First-principles data

- orthorhombic Ge1 Mn2 S4 (Pnma): r2SCAN bulk modulus B 60 GPa
- cubic B1 Ir6 Zr2 (Fm-3m): r2SCAN bulk modulus B 291 GPa
- Zn5TeSe4 (R3m): r²SCAN+rVV10 bulk modulus B 64 GPa
- hexagonal ZrP (P63/mmc): r2SCAN bulk modulus B 142 GPa